Crystal & Space group & System & Functional & Remark & Result \\
\hline
SrTiSiO5 & #15 & Ti on the Si site, in the growth that favours it most & r2SCAN with HSE06 band edges & further charges may be stable & formation energy ΔEf with the Fermi level at the center of the bandgap 0.54 eV \\
half-Heusler VRuSb & F-43m & Ge on Sb's site, in the growth that favours it most & r2SCAN with HSE06 band edges & - & formation energy ΔEf with the Fermi level at the center of the bandgap 0.70 eV \\
Ca2RhZn3 (0001) surface & #166 & terminated by half a plane of Rh over Ca & r2SCAN & - & surface formation energy 1.00 J/m^2 \\
MnSbSe4 & #10 & - & r2SCAN+rVV10 & - & ΔHf -0.43 eV/atom \\
Ga4SnO8 (20-1) surface & #12 & terminated by O over Ga, from the bulk band edges & r2SCAN & - & EA 6.07 eV \\
NaPO3 & #2 & O-site N, site 2i at 0.13 0.91 0.24 & r2SCAN with HSE06 band edges & further charges may be stable & no. of unpaired e⁻ (charge 0) 1; no. of unpaired e⁻ (charge -1) 0.00 \\
Mg2ZnO3 & #164 & Mg-site Li & r2SCAN with HSE06 band edges & further charges may be stable & (0/-1) defect level above the top of the valence band 1.00 eV; (0/-1) defect level below the bottom of the conduction band 3.97 eV \\
Zn0.375Cu0.625WO4 & #13 & random substitutional alloy & r2SCAN & The cell didn't keep the structure that is given, since it was strained by 5%, so its values are those of a distorted form & average Zn–O bond length 2.13 angstrom; average Cu–O bond length 2.10 angstrom \\
BaSc2Si3O10 & #11 & Ba-site K & r2SCAN with HSE06 band edges & further charges may be stable & (0/-1) defect level above the top of the valence band 1.41 eV; (0/-1) defect level below the bottom of the conduction band 5.42 eV \\
monoclinic HfO2 & #14 & Hf-site Ba adjacent to H in an interstitial position & HSE06 & the host may rearrange around Ba_Hf–H_i(+1); the host may rearrange around Ba_Hf(+1); a lower state of Ba_Hf(+1) may be missing & binding energy Eb (Fermi level at the host's own trapped hole's level, positive if bound) -0.15 eV \\
NiRhP & #129 & dilute Mn dopant & r2SCAN & it replaces Rh; with a chemical potential of -1.05 eV for the replaced atom & E_sol relative to the pure solute element -0.28 eV \\
La3Ta2N5Se2 (103) surface & #139 & terminated by half a plane of La over Se, from the bulk band edges & r2SCAN & - & EA 4.26 eV \\